Calculations on Ru<sub>2</sub>LaKSe<sub>6</sub> (No. 123) with MACE-MPA-0 (machine-learned potential) yield an elastic constant C<sub>44</sub> of 6.62 GPa.